Simulation summary

zinc blende GaN with Sr on 4.17% of the cation sites and Ge on 4.17% of the cation sites (stress-free, one quasi-random Ga44Sr2Ge2N48 cell) was studied in r²SCAN (remark: not checked against measurements), where its unit-cell parameter a equals 4.539 Å.
the aqueous oxidation of the Ge-H bond of GeH(SiH3)2-H (a cluster model of SiGe) by H2O2 with HCl (3 further explicit waters, etchant at 1 mol/L, its parts already together, one-step oxidation) was studied in r2SCAN-D4/SMD//B3LYP-D4 (remark: this method missed its lab check), where its Gibbs free energy of the reactant complex relative to the separated reactants at 25 °C equals 30.2 kJ mol⁻¹, its ΔGTS vs. isolated reactants (Ge–O + H–O formation, Ge–H + O–O scission, T = 25 °C) equals 75.9 kJ mol⁻¹ and its Gibbs free energy of the product complex relative to the separated reactants at 25 °C equals -350.9 kJ mol⁻¹.
Within HSE06 ΔSCF on r2SCAN+rVV10 geometries, a C atom (bonded to 3 H and C) of intact adsorbed BuSH on hydroxylated m-ZrO₂(-111) at a bridging OH coverage of 4.5 nm⁻² (surface coverage 0.75 nm⁻²) (remark: not checked against measurements; at best metastable, as a reacted form is lower; a bond of the surface opens) is found to have a core-level C 1s binding-energy shift (relative to C bonded to 3 H and C in gaseous BuSH) of -1.11 eV.
In_Ru in a-Ru₃₇Ta₃₇N₂₆ (average over sites) was studied in r²SCAN (remark: not checked against measurements; a learned potential made the glass; only 2 sites gave a value), where its ΔE_sub, reference: bulk In, bulk Ru equals 0.81 eV.
Within HSE06, antisite Ga on the P sublattice in cubic gallium monophosphide (N↑ − N↓ equivalent to 1 μB at q = -1 and 0 μB at q = -2) is found to have an ε(2-/-) − Ev of 1.22 eV and an Ec − ε(2-/-) of 1.04 eV.
splitting of Al(CH₃)* into Al* and CH₃* on the Al-terminated (100) facet of NiAl was studied in optB88-vdW//rev-vdW-DF2 (remark: this method puts whole depositions too far uphill), where its energy of reaction with all species adsorbed separately equals -0.23 eV.
the reaction Ni(EtCp)2* → Ni(EtCp)* + (EtCp)* on Ni/Si-terminated NiSi(111) precovered with 2.6 N(CH3)2 per nm² (1.54 nm² cell) was studied in harmonic transition-state theory on optB88-vdW//rev-vdW-DF2 (remark: the same calculation in rev-vdW-DF2 missed its lab check on clean surfaces' barriers; a lower path may have been missed; only an estimate, as no saddle converged; may be too fast, as any rise to the separated fragments isn't counted), where its log₁₀ of the forward rate constant kf (s⁻¹) at 200 °C equals -1.8, its log₁₀ of the forward rate constant kf (s⁻¹) at 300 °C equals 0.8 and its log₁₀ of the forward rate constant kf (s⁻¹) at 400 °C equals 2.6.
Within HSE06 ΔSCF on r2SCAN geometries, a Ga atom (neighbours O at 1.84, 1.99, 2.12 and 2.15 Å; H at 1.58 Å; nearest metal Ga at 2.94 Å; 1.58 Å from the defect) at an O vacancy holding one H (charge +1; as H on metal; the missing O was bonded to 3 Ga; nearest metals Ga at 1.9 Å, Ga at 2.3 Å, Ga at 2.7 Å, Ga at 2.9 Å and Ga at 2.9 Å) in In-Ga-O in the amorphous phase (In:Ga at. ratio 1:2) (remark: not checked against measurements; a learned potential made the glass; without the cell's charged background, about 0.2 eV higher per unit of positive charge) is found to have a Ga 2p binding energy relative to the average for gallium in the defect-free film of -0.17 eV.
Within ωB97M-V//PBE0-D3(BJ), the gas-phase reaction [Zn(Me-amd)2]2 → 2 Zn(Me-amd)2 (Me-amd: N,N'-dimethylacetamidinato) (remark: not checked against measurements) is found to have a ΔG (298 K, 1 bar) of 73 kJ mol⁻¹, a ΔG (500 K, 1 bar) of 28 kJ mol⁻¹ and a ΔG (700 K, 1 bar) of -16 kJ mol⁻¹.
Within r2SCAN+rVV10, an originally pristine β-phase Si₃N₄(10-10) surface that has adsorbed 3.0 HBr per square nanometer (periodic surface cell, 1.32 nm² in area) (remark: a rebuilt layer, which a real surface needn't reach) is found to have a mean net atomic charge (Bader) of added Br with 1 Si neighbors of -0.73 e and a d(Br-Si), mean for added Br bonded to 1 Si of 2.222 Å.
Within r²SCAN, a complex of As-site O and As-site O in zinc-blende gallium monoarsenide (space group F-43m) (charge +2, C2v symmetry, local vibrational mode: the 2nd highest of 6, shared by the defect's O and O) is found to have an ω_harm of 404 1/cm, a harmonic vibrational frequency (64-site supercell, single k-point) of 403 1/cm and a harmonic vibrational wavenumber after ¹⁶O → ¹⁸O substitution of both defect O atoms of 383 1/cm.
a single F adatom on one-layer MoTe₂ was studied in transition-state theory on rev-vdW-DF2 with r2SCAN+rVV10's prefactor (remark: the same calculation in r2SCAN+rVV10 missed its lab check on barriers), where its rate constant k_hop(25 °C) per path, easiest direction equals 8.3e+10 s⁻¹ and its rate constant k_hop(100 °C) per path, easiest direction equals 2.1e+11 s⁻¹.
Within rev-vdW-DF2, SiH₃N(CH₃)₂* on iPr-DAD-precovered Si-terminated CoSi₂(111) (0.7 iPr-DAD per nm²) (1.49 nm² cell, iPr-dad: 1,4-diisopropyl-1,4-diazabutadiene) (remark: it may split as it lands) is found to have a closest N(ads)–Si(surf) contact of 2.09 Å, an adsorbate C–N bond length of 1.49 Å, an adsorbate N–Si bond length of 1.82 Å and a longest Si–H bond in the adsorbed species of 1.50 Å.
The reaction In(CH3CN)2* + 3 F* → In vacancy + InF3(CH3CN)2(g) at a top In atom (originally bonded to 6 F) on (01-12) facet of InF₃ (periodic surface cell, 1.17 nm² in area) was studied in rev-vdW-DF2//r2SCAN+rVV10 (remark: not checked against measurements; a state may be metastable), where its desorption energy of the etching product equals 3.53 eV.
the reaction Ir(EtCp)(cod)* → Ir(EtCp)* + cod* on Ir(111) precovered with 3.7 NH per nm² (1.61 nm² cell, cod: 1,5-cyclooctadiene) was studied in rev-vdW-DF2 (remark: this method missed its lab check on clean surfaces' barriers; the layer has a lower arrangement that the search missed; the search may have missed a lower arrangement of the layer; only an estimate, as no saddle converged; DFT didn't follow the whole path), where its reaction barrier measured from the adsorbed reactant equals 2.20 eV and its Ea,app (from the gas-phase reactant) equals 1.07 eV.
Within r²SCAN, a complex of a substitutional Ga dopant and a substitutional Bi dopant in diamond-cubic germanium (at the measured lattice, charge 0, atom: Ge with 1 Ga at 2.40 Å and 3 Ge at 2.44 Å, 2.4 Å from the defect) is found to have a QTAIM atomic charge of Ge in the ground state of -0.10 e and a shift in the QTAIM atomic charge of Ge from its value in the defect-free crystal of -0.10 e.